Simulation summary

compound, case, method, remark, thermodynamic threshold (T = 0 K) [eV]
dissociative electron attachment to gas-phase Se(SiH3)Cl yielding Cl⁻ and Se(SiH3), -, r²SCAN-D4//ωB97X-D3(BJ), not checked against measurements, -1.03
the gas-phase dissociative electron attachment e⁻ + MoOBr4 → MoOBr3⁻ + Br, -, r²SCAN-D4//ωB97X-D3(BJ), not checked against measurements, -1.27
the gas-phase dissociative electron attachment e⁻ + MnOCl → MnO⁻ + Cl, -, r²SCAN-D4//ωB97X-D3(BJ), not checked against measurements, 2.44
the gas-phase dissociative electron attachment e⁻ + dmp → (CH3)2NCH2CH2CH⁻ + H, parent molecule: 3-dimethylaminopropyl radical, PBE0-D3(BJ)//ωB97X-D3(BJ), not checked against measurements, 3.99
gas-phase dissociative ionization e⁻ + InCl(OEt) → In(OEt)⁺ + Cl + 2 e⁻, -, PBE0-D3(BJ)//ωB97X-D3(BJ), not checked against measurements, 10.18
gas-phase dissociative electron attachment e⁻ + AlCl(SMe) → AlCl + SMe⁻, -, CCSD(T)//ωB97X-D3(BJ), not checked against measurements, -0.05
gas-phase dissociative ionization e⁻ + SiI(OMe) → SiI⁺ + OCH3 + 2 e⁻, -, PBE0-D3(BJ)//ωB97X-D3(BJ), not checked against measurements, 11.76
gas-phase ion-pair dissociation e⁻ + RhHCl2 → RhHCl⁺ (rearranged) + Cl⁻ + e⁻, -, r²SCAN-D4//ωB97X-D3(BJ), not checked against measurements; a ground state's spin is unsure, 8.13
dissociative ionization of gaseous Ru(C2H4)(CO)3 by electron impact to give Ru(CO)3 + C2H4⁺ + 2 e⁻, -, ωB97M-V//ωB97X-D3(BJ), not checked against measurements, 11.67
gas-phase electron-impact dissociative ionization e + VO2Br → VOBr⁺ + O + 2e, -, CCSD(T)//ωB97X-D3(BJ), not checked against measurements; some of this molecule's thresholds have a large triples correction, 14.39
gas-phase dissociative ionization e⁻ + Rh(MeCp)(C4H6) → Rh(C4H6) + MeCp⁺ + 2 e⁻, ligand: butadiene, r²SCAN-D4//ωB97X-D3(BJ), not checked against measurements; a ground state's spin is unsure, 12.20
the gas-phase dissociative ionization e⁻ + MoO2Br2 → MoO2Br⁺ + Br + 2 e⁻, -, ωB97M-V//ωB97X-D3(BJ), not checked against measurements, 12.71
gas-phase dissociative electron attachment e⁻ + Sn(iPr) → Sn⁻ + iPr, -, CCSD(T)//ωB97X-D3(BJ), not checked against measurements, 0.65
the gas-phase dissociative ionization e⁻ + SiF4(thf) → SiF3(thf)⁺ + F + 2 e⁻, thf: tetrahydrofuran, B2GP-PLYP-D3(BJ)//ωB97X-D3(BJ), not checked against measurements, 11.70
gas-phase dissociative electron attachment e⁻ + SnCl3(acac) → SnCl2(acac) + Cl⁻, acac: acetylacetonato, ωB97M-V//ωB97X-D3(BJ), not checked against measurements, -0.08
gas-phase DEA process e⁻ + Mg(OAc) → Mg + OAc⁻, -, CCSD(T)//ωB97X-D3(BJ), not checked against measurements, 0.46